Calculated properties

| formula | case | method | remark | result |
|---|---|---|---|---|
| TiN(100) (clean surface) | reaction MoCl5 → MoCl4* + Cl* at a full inhibitor layer of phenylphosphonic acid (bound by PhPO3H2 → PC6H6O3* + ½ H2; 4.5 per nm²), less one molecule per cell,, surface cell area 1.78 nm², p = 10 Pa | transition-state theory on rev-vdW-DF2//r2SCAN+rVV10 | not checked against measurements; each molecule is taken to wait as the bound ion; from a constrained structure, not a true saddle; the adsorbed precursor is ionized, so this holds only at about one per cell; the top may be a constrained point on the way into the layer; with estimated vibrations | Arrhenius activation energy of the reaction from the adsorbed state (400 °C) 0.83 eV; log10 of the rate constant of the reaction from the adsorbed state in s⁻¹ (400 °C) 5.9; log10 of the forward rate per site in s⁻¹, ignoring the reverse reaction (400 °C) 3.9 |
| methylated amorphous SiO2 (a model of SiOCH), with 2.8 Si-CH3 and 1.4 OH per nm² | tris(tert-butoxy)(hydroxy)silane adsorbed on a full inhibitor layer of (dimethylamino)trimethylsilane (bound by SiMe3(NMe2) + H* → SiC3H9* + C2H7N; 0.7 per nm²), 1.45 nm² cell | optB88-vdW//r2SCAN+rVV10 | not checked against measurements; one patch of a glass that a learned potential made; the slab may have a lower form | molecular adsorption energy (negative if bound) -1.28 eV |